According to GGA-PBE, sodium lithium niobium oxide (NaLiNb₂O₆) (space group R3, #146) has a computed E_gap of 4.06 eV.

According to PBE+D3(BJ), a sheet of PtSTe (space group P63mc) (1 layer) has a computed E_gap of 0.00 eV.

At the HSE06@PBE level, a 2D sheet of ordered Sb₂Se₁.₅Te₁.₅ (space group C2/m, #12) (1-layer-thick film) shows a computed E_gap of 1.01 eV. Measurements on bulk Sb2Se1.5Te1.5 (alloy) find an optical gap of 0.09 eV (optical properties).

At the HSEsol level, the (111) surface of K2S (space group Fm-3m) (12.9 Å film) shows a computed E_gap of 2.91 eV.